[ωB97M-V without VV10//ωB97X-D3(BJ)] gaseous Si2F6, name: hexafluorodisilane: magnitude of the dipole moment = 0.00 D, rotationally averaged electronic polarisability in the static limit = 6.80 Å³
[PBE0-D3(BJ)] gaseous WO(NMe2)4: magnitude of the dipole moment = 3.13 D, E(HOMO) = -5.70 eV, computed E_LUMO − E_HOMO = 4.48 eV, ZPE = 871.3 kJ/mol, standard molar entropy at 298 K = 620 J/(mol K), harmonic IR peak position of the most intense band = 995 cm-1
[PBE0-D3(BJ)] gaseous [La(OH)3]2: magnitude of the dipole moment = 0.02 D, E(HOMO) = -7.82 eV, computed E_LUMO − E_HOMO = 6.93 eV, ZPE = 192.2 kJ/mol, standard molar entropy at 298 K = 544 J/(mol K), harmonic IR peak position of the most intense band = 364 cm-1
[rev-vdW-DF2] gaseous Ta(C5H15N2Si)2(C7H7)(NtBu) (C5H15N2Si has SMILES CN(C)[N-][Si](C)(C)C, C7H7 has SMILES [CH2-]c1ccccc1), from the crystal with space group P21/c, 4 formula units per primitive cell: net dipole moment = 4.24 D, Ta-N bond length (avg.) = 2.106 angstrom, Ta-C bond length (avg.) = 2.243 angstrom
[ωB97M-V without VV10//ωB97X-D3(BJ)] gaseous SiMe2(NC4H8), name: dimethyl(pyrrolidino)silicon: magnitude of the dipole moment = 1.15 D
[ωB97M-V without VV10//ωB97X-D3(BJ)] gaseous NCl3, name: nitrogen trichloride: magnitude of the dipole moment = 0.41 D, rotationally averaged electronic polarisability in the static limit = 8.39 Å³
[PBE0-D3(BJ)] gaseous LiBr: magnitude of the dipole moment = 7.12 D, E(HOMO) = -6.77 eV, computed E_LUMO − E_HOMO = 5.36 eV, ZPE = 3.4 kJ/mol, standard molar entropy at 298 K = 224 J/(mol K), harmonic IR peak position of the most intense band = 566 cm-1
[PBE0-D3(BJ)] gaseous NbPhCl4: magnitude of the dipole moment = 2.65 D, E(HOMO) = -7.69 eV, computed E_LUMO − E_HOMO = 3.93 eV, ZPE = 250.9 kJ/mol, standard molar entropy at 298 K = 484 J/(mol K), harmonic IR peak position of the most intense band = 401 cm-1
[ωB97M-V without VV10//ωB97X-D3(BJ)] gaseous Si(OtBu)3, name: tris(tert-butoxo)silicon: magnitude of the dipole moment = 0.12 D
[scalar-relativistic r2SCAN] an isolated pair of neutral Ag and Hf atoms, lowest electronic state found, positive if the Hf end is positive: μ(R = 0.9 Å) = 4.00 D, μ(R = 1 Å) = 4.06 D, μ(R = 1.1 Å) = 4.12 D, μ(R = 1.2 Å) = 4.12 D, μ(R = 1.3 Å) = 2.16 D, μ(R = 1.4 Å) = 2.38 D
[ωB97M-V without VV10//ωB97X-D3(BJ)] gaseous Si(OH)(OtBu), name: (tert-butoxo)(hydroxo)silicon: magnitude of the dipole moment = 1.28 D
[ωB97M-V without VV10//ωB97X-D3(BJ)] gaseous Rh(CNMe), name: (methyl isocyanide)rhodium: magnitude of the dipole moment = 1.85 D
[ωB97M-V without VV10//ωB97X-D3(BJ)] gaseous GaBrI, name: bromoiodogallium: magnitude of the dipole moment = 1.47 D
[scalar-relativistic r2SCAN] isolated neutral F–Xe diatomic system, most stable electronic state found, plus sign indicates excess positive charge on the Xe side: μ(R = 0.5 Å) = 0.95 D, μ(R = 0.6 Å) = 1.87 D, μ(R = 0.7 Å) = 1.75 D, μ(R = 0.8 Å) = 1.47 D, μ(R = 0.9 Å) = 0.70 D, μ(R = 1 Å) = -0.19 D
[PBE0-D3(BJ)] gaseous Zr(NMe2)3(Me-amd), Me-amd: N,N'-dimethylacetamidinato: magnitude of the dipole moment = 2.82 D, E(HOMO) = -5.24 eV, computed E_LUMO − E_HOMO = 4.86 eV, ZPE = 982.4 kJ/mol, standard molar entropy at 298 K = 699 J/(mol K), harmonic IR peak position of the most intense band = 1614 cm-1
[ωB97M-V without VV10//ωB97X-D3(BJ)] gaseous C6H5I, name: iodobenzene: magnitude of the dipole moment = 1.67 D
[ωB97M-V without VV10//ωB97X-D3(BJ)] gaseous ScS, name: scandium monosulfide: magnitude of the dipole moment = 5.70 D
[ωB97M-V without VV10//ωB97X-D3(BJ)] gaseous Co(EtCp), name: (ethylcyclopentadienyl)cobalt: magnitude of the dipole moment = 2.60 D
[scalar-relativistic r2SCAN] isolated neutral Be–Cs diatomic system, most stable electronic state found, plus sign indicates excess positive charge on the Cs side: μ(R = 1.5 Å) = 4.93 D, μ(R = 1.6 Å) = 5.35 D, μ(R = 1.8 Å) = 5.95 D, μ(R = 2 Å) = 6.29 D, μ(R = 2.2 Å) = 7.25 D, μ(R = 2.4 Å) = 7.36 D
[ωB97M-V without VV10//ωB97X-D3(BJ)] gaseous InMe(NHtBu), name: (tert-butylamido)(methyl)indium: magnitude of the dipole moment = 0.26 D
[scalar-relativistic r2SCAN] isolated neutral Li–Ar diatomic system, most stable electronic state found, plus sign indicates excess positive charge on the Ar side: μ(R = 2 Å) = 3.64 D, μ(R = 2.2 Å) = 3.37 D, μ(R = 2.4 Å) = 2.98 D, μ(R = 2.6 Å) = 2.54 D, μ(R = 2.8 Å) = 2.05 D, μ(R = 3 Å) = 1.59 D
[ωB97M-V without VV10//ωB97X-D3(BJ)] gaseous SeH(tBu), name: (tert-butyl)hydridoselenium: magnitude of the dipole moment = 1.56 D
[ωB97M-V without VV10//ωB97X-D3(BJ)] gaseous ReS2, name: rhenium disulfide: magnitude of the dipole moment = 1.43 D
[ωB97X-D3(BJ)] gaseous Al(OSiH2OSiH2OSiH2CH3)(CH3CH(CH3)O)(CH3): permanent electric dipole moment (μ) = 2.87 D
[ωB97X-D3(BJ)] gaseous Rh(HCOO)Cl2: permanent electric dipole moment (μ) = 3.16 D
[ωB97M-V without VV10//ωB97X-D3(BJ)] gaseous WF5(OH), name: pentafluoro(hydroxo)tungsten: magnitude of the dipole moment = 3.36 D
[scalar-relativistic r2SCAN] an isolated pair of neutral N and Lu atoms, lowest electronic state found, positive if the Lu end is positive: μ(R = 1.1 Å) = 1.36 D, μ(R = 1.2 Å) = 1.91 D, μ(R = 1.3 Å) = 0.97 D, μ(R = 1.4 Å) = 1.92 D, μ(R = 1.5 Å) = 3.76 D, μ(R = 1.6 Å) = 3.88 D
[PBE0-D3(BJ)] gaseous CH3CHNCH3: μ_D = 1.49 D, HOMO energy (E_HOMO) = -7.21 eV, computed frontier orbital energy gap = 7.12 eV, zero-point energy = 252.8 kJ/mol, standard molar entropy at 298 K = 294 J/(mol K)
[PBE0-D3(BJ)] gaseous Al2Cl6: magnitude of the dipole moment = 0.01 D, E(HOMO) = -9.46 eV, computed E_LUMO − E_HOMO = 8.26 eV, ZPE = 28.9 kJ/mol, standard molar entropy at 298 K = 458 J/(mol K), harmonic IR peak position of the most intense band = 485 cm-1
[scalar-relativistic r2SCAN] isolated neutral S–Ba diatomic system, most stable electronic state found, plus sign indicates excess positive charge on the Ba side: μ(R = 0.25 Å) = 0.35 D, μ(R = 0.3 Å) = -2.07 D, μ(R = 0.35 Å) = -5.07 D, μ(R = 0.4 Å) = -5.08 D, μ(R = 0.45 Å) = -5.01 D, μ(R = 0.5 Å) = -2.69 D
[ωB97M-V without VV10//ωB97X-D3(BJ)] gaseous IrH2, name: iridium dihydride: magnitude of the dipole moment = 2.06 D
[PBE0-D3(BJ)] gaseous MnCp(CO)2(PH3): magnitude of the dipole moment = 3.38 D, E(HOMO) = -6.19 eV, computed E_LUMO − E_HOMO = 5.61 eV, ZPE = 345.7 kJ/mol, standard molar entropy at 298 K = 445 J/(mol K), harmonic IR peak position of the most intense band = 2022 cm-1